Simulation summary

Task: estimate the r²SCAN+D4 result for SO2 (P212121) (+1.5% shear strain between [001] and [010]).
Answer: theoretical band-gap energy 2.91 eV

Q: What does PBEsol give for AlSnCsF6 (P1)?
A: The static dielectric constant ε_0 is 15.1.

Q: What does HISS give for AlInAsSb (R3m)?
A: The theoretical smallest direct gap is 0.693 eV.

Task: estimate the HSE06 result for Cu2Cs2Cl2IBr (Amm2) (+4.5% uniaxial strain along [001]).
Answer: wavenumber of the lowest-lying optical phonon at the Brillouin zone centre (negative if imaginary) 35.16 cm⁻¹

Q: What does r2SCAN give for Sn2Co2Ni (P-6m2) (remark: not the ground state)?
A: The ΔH_f is 0.04 eV/atom.

Q: What does PET-OMat-S (machine-learned potential) give for IrNbTa2 (P4/mmm)?
A: The ΔH_f is -0.37 eV/atom.

Q: What does HSE06 give for Zn2CuY3 (P4/mmm)?
A: The average DOS within approximately ±0.2 eV of the Fermi level is 0.658 states/eV per atom, the isotropic shear modulus μ (Hill approximation) is 34.02 GPa, the modulus of elasticity (Hill average) is 86.52 GPa, the elastic constant C11 is 96.66 GPa, the elastic constant C12 is 47.39 GPa and the elastic constant C13 is 45.00 GPa.

Q: What does WC give for NbYP2 (R-3m) (on the lattice of YHfP2)?
A: The average DOS within approximately ±0.2 eV of the Fermi level is 0.428 states/eV per atom and the average Fermi velocity is 4.023 10⁵ m/s.

Q: What does SCAN+rVV10 give for Al5GaSb6 (P-4m2)?
A: The theoretical smallest direct gap is 1.123 eV.

Q: What does HSE06 give for wurtzite InSb (P63mc) (-0.75% uniaxial strain along [0001])?
A: The theoretical band-gap energy is 0.39 eV.
Experiment gives unstrained InSb (zincblende, F-43m) a band gap of 0.18 eV (298 K).

Task: estimate the PBEsol result for ScAgCd2 (Fm-3m).
Answer: bulk modulus B 97 GPa

Q: What does HSE06+D3(BJ) give for TiHfTe4 (P2/m) (at 1.5 GPa) (remark: without LO-TO splitting)?
A: The highest Γ-point phonon frequency is 284 cm⁻¹.